First-principles data

crystal, system, theory, remark, result
a-GaZnO (Ga:Zn = 1:5), "Zn atom (with a share of the trapped electrons; neighbours O at 2.00, 2.05 and 2.12 Å; nearest metal Zn at 2.61 Å; 1.41 Å from the defect) at an O vacancy (charge 0; the missing O was bonded to 1 Ga and 3 Zn; nearest metals Zn at 1.4 Å, Zn at 1.8 Å, Zn at 1.9 Å, Ga at 3.0 Å and Zn at 3.4 Å)", DFT (r2SCAN), such values missed their lab check; a learned potential made the glass; includes a lasting rearrangement of the glass, ⁶⁷Zn quadrupole coupling constant (C_Q) -13.1 MHz; ηQ 0.42
amorphous In-Ga-Zn oxide (In:Ga:Zn = 2:1:3), "Zn atom (with a share of the trapped electrons; neighbours O at 2.00, 2.02 and 2.09 Å; nearest metal In at 2.70 Å; 4.98 Å from the defect) at interstitial H (charge -1; as a hydroxyl; nearest metals Zn at 2.5 Å, Zn at 2.5 Å, In at 2.7 Å, Ga at 2.7 Å and Zn at 3.2 Å)", HSE06 on r2SCAN geometries, "such values missed their lab check; a learned potential made the glass; it may ionize in a larger cell; metals trap two of the electrons, and in HSE06 such forms are almost never as stable as charge +1", ⁶⁷Zn quadrupole coupling constant (C_Q) 9.9 MHz; ηQ 0.70
a-InZnO (In:Zn = 1:3), "Zn atom (bonded to 4 O; 3.70 Å from the defect) at interstitial H (charge +1; as a hydroxyl; nearest metals Zn at 2.3 Å, In at 2.5 Å, In at 2.5 Å, In at 2.7 Å and In at 2.8 Å)", LAK on r2SCAN geometries, such values missed their lab check; a learned potential made the glass, ⁶⁷Zn quadrupole coupling constant (C_Q) 36.6 MHz
a-In–Ga–Zn–O with cation ratio In:Ga:Zn = 2:3:1, "Zn atom (bonded to 4 O; 2.50 Å from the defect) at interstitial H (charge -1; as a hydroxyl; nearest metals Zn at 2.4 Å, Zn at 2.5 Å, In at 2.6 Å, Ga at 2.9 Å and Ga at 3.3 Å)", HSE06 on r2SCAN geometries, "such values missed their lab check; a learned potential made the glass; metals trap two of the electrons, and in HSE06 such forms are almost never as stable as charge +1; includes a lasting rearrangement of the glass", ⁶⁷Zn quadrupole coupling constant (C_Q) -17.6 MHz
amorphous In-Ga-Zn oxide (In:Ga:Zn = 3:1:2), "Zn atom (bonded to 4 O; 2.96 Å from the defect) at an O vacancy with one H 2.8 Å away (charge -1; as H on metal; the missing O was bonded to 1 In, 1 Ga and 2 Zn; the metals nearest to the vacant site are Ga at 1.5 Å, In at 1.8 Å, Zn at 2.7 Å, Zn at 2.9 Å and Zn at 3.0 Å)", DFT (r2SCAN), "such values missed their lab check; a learned potential made the glass; it may ionize in a larger cell; metals trap two of the electrons, and in HSE06 such forms are almost never as stable as charge +1", ⁶⁷Zn quadrupole coupling constant (C_Q) 28.7 MHz; ηQ 0.35
a-In–Ga–Zn–O with cation ratio In:Ga:Zn = 2:1:2, "Zn atom (bonded to 5 O; 3.39 Å from the defect) at an O vacancy holding one H (charge -1; as H on metal; the missing O was bonded to 1 In, 1 Ga and 1 Zn; nearest metals Ga at 1.5 Å, Zn at 1.9 Å, In at 2.0 Å, Zn at 3.4 Å and Zn at 3.7 Å)", HSE06 on r2SCAN geometries, "such values missed their lab check; a learned potential made the glass; it may ionize in a larger cell; metals trap two of the electrons, and in HSE06 such forms are almost never as stable as charge +1; the sign means little, as η is near 1", ⁶⁷Zn quadrupole coupling constant (C_Q) -16.1 MHz
a-GaZnO (Ga:Zn = 1:2), "Zn atom (bonded to 3 O and 1 H; to 4 O without the defect; 1.67 Å from the defect) at an O vacancy holding two H (charge +2; as one H on metal and a hydroxyl; the missing O was bonded to 1 Ga and 3 Zn; nearest metals Zn at 1.7 Å, Zn at 2.0 Å, Zn at 2.9 Å, Ga at 3.0 Å and Zn at 3.1 Å)", DFT (r2SCAN), such values missed their lab check; a learned potential made the glass; includes a lasting rearrangement of the glass, ⁶⁷Zn quadrupole coupling constant (C_Q) 11.5 MHz; ηQ 0.42
a-In–Ga–Zn–O with cation ratio In:Ga:Zn = 1:1:4, "Zn atom (bonded to 4 O; 2.87 Å from the defect) at interstitial H (charge -1; as a hydroxyl; nearest metals Zn at 2.3 Å, Zn at 2.5 Å, Zn at 2.5 Å, Zn at 2.6 Å and Zn at 2.9 Å)", LAK on r2SCAN geometries, "such values missed their lab check; a learned potential made the glass; metals trap two of the electrons, and in HSE06 such forms are almost never as stable as charge +1; includes a lasting rearrangement of the glass", ⁶⁷Zn quadrupole coupling constant (C_Q) 18.6 MHz